orthorhombic perovskite SrZrO₃ (Pnma) by r2SCAN => magnetic moment 0.0 Bohr magnetons per atom